Compound  System  Method  Remark  Result
amorphous InGaZnO4 (a-InGaZnO4)  O atom (bonded to 1 In, 2 Ga and 1 Zn; 2.55 Å from the defect) at an O vacancy holding one H (charge -1; as H on metal; the missing O was bonded to 2 Ga and 1 Zn; nearest metals Ga at 1.6 Å, Zn at 1.6 Å, Ga at 1.9 Å, Zn at 3.6 Å and Ga at 3.8 Å)  LAK on r2SCAN geometries  such values missed their lab check; a learned potential made the glass; metals trap two of the electrons, and in HSE06 such forms are almost never as stable as charge +1; includes a lasting rearrangement of the glass  electric quadrupole coupling constant C_Q of the O-17 nucleus 4.74 MHz
amorphous In-Ga-Zn oxide (In:Ga:Zn = 1:1:2)  O atom (bonded to 2 In and 2 Zn at 2.06 to 2.17 Å), defect-free, quenched sample 2  r²SCAN  such values missed their lab check; a learned potential made the glass; the sign means little, as η is near 1  electric quadrupole coupling constant C_Q of the O-17 nucleus -2.88 MHz; asymmetry parameter of the nuclear quadrupole interaction 0.98
a-In–Ga–Zn–O with cation ratio In:Ga:Zn = 2:1:2  O atom (bonded to 3 In and 1 Zn at 2.05 to 2.28 Å), quenched structure 1, no defects  r²SCAN  such values missed their lab check; a learned potential made the glass  electric quadrupole coupling constant C_Q of the O-17 nucleus 2.04 MHz; asymmetry parameter of the nuclear quadrupole interaction 0.38
a-In–Ga–Zn–O with cation ratio In:Ga:Zn = 1:1:4  O atom (bonded to 1 In, 1 Ga and 1 Zn; 3.54 Å from the defect) at an O vacancy holding one H (charge -1; as H on metal; the missing O was bonded to 1 Ga and 2 Zn; nearest metals Ga at 1.9 Å, Zn at 2.0 Å, Zn at 2.5 Å, Zn at 3.5 Å and Zn at 3.6 Å)  LAK on r2SCAN geometries  such values missed their lab check; a learned potential made the glass; metals trap two of the electrons, and in HSE06 such forms are almost never as stable as charge +1; includes a lasting rearrangement of the glass  electric quadrupole coupling constant C_Q of the O-17 nucleus 4.88 MHz
a-InZnO (In:Zn = 1:3)  O atom (bonded to 1 In and 3 Zn; 2.93 Å from the defect) at an O vacancy holding one H (charge +1; as H on metal; the missing O was bonded to 3 In and 1 Zn; nearest metals Zn at 2.0 Å, In at 2.1 Å, In at 2.2 Å, In at 2.7 Å and Zn at 2.8 Å)  HSE06 on r2SCAN geometries  such values missed their lab check; a learned potential made the glass  electric quadrupole coupling constant C_Q of the O-17 nucleus 3.37 MHz
a-In–Ga–Zn–O with cation ratio In:Ga:Zn = 2:1:1  O atom (bonded to 3 In and 1 Zn; 3.94 Å from the defect) at interstitial H (charge -1; as H on metal; nearest metals In at 1.8 Å, Zn at 1.9 Å, Zn at 1.9 Å, Zn at 2.3 Å and Ga at 3.2 Å)  HSE06 on r2SCAN geometries  such values missed their lab check; a learned potential made the glass; usually not the lowest form at this charge  electric quadrupole coupling constant C_Q of the O-17 nucleus -1.25 MHz
amorphous In2O3 (a-In2O3)  O atom (bonded to 3 In; 2.80 Å from the defect) at interstitial H (charge +1; as a hydroxyl; nearest metals In at 2.6 Å, In at 2.8 Å, In at 2.9 Å, In at 3.2 Å and In at 3.3 Å)  LAK on r2SCAN geometries  such values missed their lab check; a learned potential made the glass  electric quadrupole coupling constant C_Q of the O-17 nucleus 5.05 MHz
a-InZnO (In:Zn = 1:1)  O atom (bonded to 2 In and 1 Zn at 1.91 to 2.10 Å), quenched structure 4, no defects  HSE06 on r2SCAN geometries  such values missed their lab check; a learned potential made the glass  electric quadrupole coupling constant C_Q of the O-17 nucleus 4.17 MHz
a-In–Ga–Zn–O with cation ratio In:Ga:Zn = 3:1:1  O atom (bonded to 1 In and 3 Zn; 2.66 Å from the defect) at an O vacancy holding one H (charge +1; as H on metal; the missing O was bonded to 1 In and 3 Zn; nearest metals In at 2.0 Å, Zn at 2.1 Å, Zn at 2.2 Å, Zn at 2.7 Å and Zn at 3.2 Å)  r²SCAN  such values missed their lab check; a learned potential made the glass  electric quadrupole coupling constant C_Q of the O-17 nucleus 1.85 MHz; asymmetry parameter of the nuclear quadrupole interaction 0.43
amorphous In-Ga oxide (In:Ga = 1:1)  O atom (bonded to 3 In and 1 Ga; 3.12 Å from the defect) at an O vacancy (charge 0; the missing O was bonded to 1 In and 2 Ga; nearest metals Ga at 1.4 Å, Ga at 1.6 Å, In at 2.6 Å, In at 3.8 Å and In at 3.9 Å)  LAK on r2SCAN geometries  such values missed their lab check; a learned potential made the glass  electric quadrupole coupling constant C_Q of the O-17 nucleus 4.39 MHz
a-In–Ga–Zn–O with cation ratio In:Ga:Zn = 3:2:1  O atom (bonded to 1 In, 1 Ga and 1 Zn; 2.40 Å from the defect) at interstitial H (charge +1; as a hydroxyl; nearest metals Ga at 2.4 Å, Zn at 2.5 Å, Ga at 3.1 Å, In at 3.2 Å and Zn at 3.7 Å)  HSE06 on r2SCAN geometries  such values missed their lab check; a learned potential made the glass  electric quadrupole coupling constant C_Q of the O-17 nucleus 3.31 MHz
a-InGaO (In:Ga = 3:1)  O atom (bonded to 2 In and 2 Ga at 1.99 to 2.22 Å), quenched structure 1, no defects  r²SCAN  such values missed their lab check; a learned potential made the glass  electric quadrupole coupling constant C_Q of the O-17 nucleus 2.22 MHz; asymmetry parameter of the nuclear quadrupole interaction 0.77
a-GaZnO (Ga:Zn = 1:1)  O atom (bonded to 2 Ga and 2 Zn; 2.54 Å from the defect) at interstitial H (charge -1; as H on metal; nearest metals Zn at 1.7 Å, Zn at 1.9 Å, Ga at 2.4 Å, Ga at 3.2 Å and Zn at 3.3 Å)  r²SCAN  such values missed their lab check; a learned potential made the glass; usually not the lowest form at this charge  electric quadrupole coupling constant C_Q of the O-17 nucleus 2.68 MHz; asymmetry parameter of the nuclear quadrupole interaction 0.85
amorphous In-Ga-Zn oxide (In:Ga:Zn = 5:1:6)  O atom (neighbours Ga at 1.91 Å (which has 4 O), Zn at 2.01 Å (4 O), In at 2.26 Å (5 O), In at 2.28 Å (5 O); 2.14 Å from the defect) at an O vacancy (charge +2; the missing O was bonded to 1 In, 1 Ga and 2 Zn; nearest metals Zn at 2.0 Å, Ga at 2.1 Å, In at 2.3 Å, Zn at 2.8 Å and Zn at 3.0 Å)  LAK on r2SCAN geometries  such values missed their lab check; a learned potential made the glass  electric quadrupole coupling constant C_Q of the O-17 nucleus -2.07 MHz; asymmetry parameter of the nuclear quadrupole interaction 0.21
a-In–Ga–Zn–O with cation ratio In:Ga:Zn = 10:1:1  O atom (of a hydroxyl; neighbours In at 2.16 Å (which has 6 O), In at 2.16 Å (6 O), Zn at 2.39 Å (5 O); H at 0.985 Å; 0.98 Å from the defect) at interstitial H (charge +1; as a hydroxyl; nearest metals Zn at 2.2 Å, In at 2.5 Å, In at 2.6 Å, In at 2.7 Å and In at 2.9 Å)  HSE06 on r2SCAN geometries  such values missed their lab check; a learned potential made the glass  electric quadrupole coupling constant C_Q of the O-17 nucleus -4.73 MHz; asymmetry parameter of the nuclear quadrupole interaction 0.02
a-InZnO (In:Zn = 2:1)  O atom (bonded to 1 In and 3 Zn at 1.93 to 2.07 Å), quenched structure 2, no defects  HSE06 on r2SCAN geometries  such values missed their lab check; a learned potential made the glass  electric quadrupole coupling constant C_Q of the O-17 nucleus 2.73 MHz